Calculated properties

With GGA-PBEsol, we obtain for a Zr_Ni⁰ center (site 1 of 2) in Ni2O6SnZr (space group R3) (40-atom cell) (remark: not the ground state) a net magnetic moment of the simulation cell (spin only) of 12 μB and a max. atomic spin moment ms of 1.426 μB.
Calculations on a Va_S⁰ center (site 3 of 3) in HgS3TeZn3 (space group R3m) (32-atom cell) with DFT-LDA yield a net magnetic moment of the simulation cell (spin only) of 0.000 μB and a max. atomic spin moment ms of 0.000 μB.
With rVV10, we obtain for an As_S center (site 4 of 6) in HfS3SeSn (space group P3m1) (1 in 18) a net magnetic moment of the simulation cell (spin only) of 0.936 μB and a max. atomic spin moment ms of 0.243 μB.
Calculations on a Na_i⁰ center in Cs2F6NaTl (space group Fm-3m) (40-atom cell) with GGA-PBEsol (remark: doubtful) yield a net magnetic moment of the simulation cell (spin only) of 0.320 μB and a max. atomic spin moment ms of 0.024 μB.
With r2SCAN meta-GGA, we obtain for a neutral Cl vacancy (site 1 of 3) in CsAlCl4 (space group Pnma) (24-atom cell) a net magnetic moment of the simulation cell (spin only) of 1 μB and a max. atomic spin moment ms of 0.221 μB.
With BLYP, we obtain for an Ag_Bi center in rhombohedral double perovskite Ba2BiO6Ta (1 in 4) (remark: doubtful: the moment doesn't fit the electron count, so bands are partly filled on this k-mesh) a net magnetic moment of the simulation cell (spin only) of 1.065 μB and a max. atomic spin moment ms of 0.418 μB.
Calculations on a Va_Cd⁰ center (site 4 of 5) in Cd5HgS4Se2 (space group P3m1) (36-atom cell) with r2SCAN meta-GGA (remark: doubtful: the moment doesn't fit the electron count, so bands are partly filled on this k-mesh) yield a net magnetic moment of the simulation cell (spin only) of 1.556 μB and a max. atomic spin moment ms of 0.267 μB.
With GGA-PBEsol, we obtain for a Cu_Ge center (4-fold site) in monoclinic CaGe2O5 (1 in 8) a net magnetic moment of the simulation cell (spin only) of 3 μB and a max. atomic spin moment ms of 0.936 μB.
With r2SCAN meta-GGA, we obtain for a neutral Cr vacancy (6-fold site) in KCr3O8 (space group P-1) (36-atom cell) a net magnetic moment of the simulation cell (spin only) of 3 μB and a max. atomic spin moment ms of 1.419 μB.
Calculations on an In_Se⁰ center (site 7 of 8) in ordered In0.875Ga0.125Se (space group P3m1) (48-atom cell) with DFT-LDA (remark: doubtful) yield a net magnetic moment of the simulation cell (spin only) of 0.283 μB and a max. atomic spin moment ms of 0.044 μB.
Calculations on a Sr_Al⁰ center in Al2S4Sr (space group Cccm) (28-atom cell) with r2SCAN meta-GGA (remark: doubtful) yield a net magnetic moment of the simulation cell (spin only) of 0.500 μB and a max. atomic spin moment ms of 0.169 μB.
With AM05, we obtain for a W_Cu center in delafossite CuInO2 (space group R-3m) (1 in 7) (remark: doubtful) a net magnetic moment of the simulation cell (spin only) of 1.074 μB.
With rVV10, we obtain for an As_W center in 2H-Te2W (space group P6_3/mmc) (1 in 8) (remark: doubtful) a net magnetic moment of the simulation cell (spin only) of 0.333 μB and a max. atomic spin moment ms of 0.077 μB.
Calculations on P substituting for O in Cs2RbOCl (space group Cmcm) (1 in 6) with DFT-LDA yield a net magnetic moment of the simulation cell (spin only) of 1 μB and a max. atomic spin moment ms of 0.313 μB.
Calculations on a substitutional zinc impurity at the boron site in BBaLiO₃ (space group P2₁/c) (Zn doping level: 25%) with BEEF-vdW yield a net magnetic moment of the simulation cell (spin only) of 1 μB and a max. atomic spin moment ms of 0.370 μB.
With GGA-PBEsol, we obtain for a Pd_In center in corundum-type In2O3 (1 in 12) a net magnetic moment of the simulation cell (spin only) of 0.920 μB and a max. atomic spin moment ms of 0.493 μB.
With r²SCAN+D3(BJ)-ATM, we obtain for a Va_F⁰ center (site 2 of 3) in CuF6Ge (space group P-1) (32-atom cell) a net magnetic moment of the simulation cell (spin only) of 3 μB and a max. atomic spin moment ms of 0.695 μB.
Calculations on P substituting for Sn in half-Heusler TaCoSn (space group F-43m) (1 in 8) with HSE06 hybrid DFT (remark: doubtful) yield a net magnetic moment of the simulation cell (spin only) of 0.250 μB and a max. atomic spin moment ms of 0.073 μB.
With DFT-LDA, we obtain for a Sb_Te center (site 4 of 5) in Cd2Pb5Se2Te5 (space group Cm) (1 in 15) (remark: doubtful) a net magnetic moment of the simulation cell (spin only) of 0.018 μB and a max. atomic spin moment ms of 0.002 μB.
Calculations on an Al_V center in MoTe4V (space group P-3m1) (1 in 6) with r²SCAN+rVV10 (remark: doubtful: the moment doesn't fit the electron count, so bands are partly filled on this k-mesh) yield a net magnetic moment of the simulation cell (spin only) of 5.875 μB and a max. atomic spin moment ms of 1.552 μB.
With BEEF-vdW, we obtain for a Va_Cd⁰ center in Cd2SSe3Zn2 (space group Amm2) (32-atom cell) (remark: doubtful: the moment doesn't fit the electron count, so bands are partly filled on this k-mesh) a net magnetic moment of the simulation cell (spin only) of 0.739 μB and a max. atomic spin moment ms of 0.152 μB.
With PBEsol+SOC, we obtain for a Te_V center in alpha-O8V2Zn3 (1 in 4) a net magnetic moment of the simulation cell (spin only) of 1 μB, a max. atomic spin moment ms of 0.257 μB and a maximum absolute m_orb over all atomic sites of 0.003 μB.
With r2SCAN meta-GGA, we obtain for a Ta_Mg center (3-fold site) in BMg3N3 (space group P6_3/mmc) (1 in 24) (remark: doubtful: the moment doesn't fit the electron count, so bands are partly filled on this k-mesh) a net magnetic moment of the simulation cell (spin only) of 2 μB and a max. atomic spin moment ms of 0.703 μB.
With GGA-PBEsol, we obtain for a Hf_Ni center in NiO (space group R-3m) (1 in 14) (remark: doubtful: the moment doesn't fit the electron count, so bands are partly filled on this k-mesh) a net magnetic moment of the simulation cell (spin only) of 1.587 μB and a max. atomic spin moment ms of 1.284 μB.
Calculations on a H_i⁰ center in BeF3Rb (space group P2_12_12_1) (40-atom cell) with OFR2 yield a net magnetic moment of the simulation cell (spin only) of 1 μB.
Calculations on a Va_Rb⁰ center (11-fold site) in CuO7Rb4Si2 (space group P-1) (28-atom cell) with GGA-PBEsol yield a net magnetic moment of the simulation cell (spin only) of 1 μB and a max. atomic spin moment ms of 0.266 μB.
With GGA-PBEsol, we obtain for a Va_In⁰ center (site 5 of 6) in GaIn6N8Sc (space group Pm) (32-atom cell) a net magnetic moment of the simulation cell (spin only) of 3 μB and a max. atomic spin moment ms of 0.574 μB.
With GGA-PBEsol, we obtain for a Te_Br center (site 2 of 2) in Br6K2SnSr (space group R3) (16.7% Te) (remark: doubtful) a net magnetic moment of the simulation cell (spin only) of 0.500 μB and a max. atomic spin moment ms of 0.236 μB.
With HSE06+D3(BJ), we obtain for Sb substituting for Sn (site 2 of 2) in Sn2PtS3Se3 (space group P3m1) (1 in 8) (remark: doubtful) a net magnetic moment of the simulation cell (spin only) of 0.500 μB and a max. atomic spin moment ms of 0.100 μB.
Calculations on Y3MnAlPS6 (space group P1) (close pair) with r2SCAN meta-GGA (remark: not the ground state) yield a net magnetic moment of the simulation cell (spin only) of 8 μB, a max. atomic spin moment ms of 3.864 μB and an E_int of the pair (< 0 for attraction) of 0.670 eV.
Calculations on P substituting for S in CaCu2GeS4 (space group I-42m) (1 in 16) with DFT-LDA yield a net magnetic moment of the simulation cell (spin only) of 0.979 μB and a max. atomic spin moment ms of 0.284 μB.
With r²SCAN+D3(BJ)-ATM, we obtain for a Be_Sn center in ilmenite O3SnZn (1 in 8) a net magnetic moment of the simulation cell (spin only) of 2 μB and a max. atomic spin moment ms of 0.321 μB.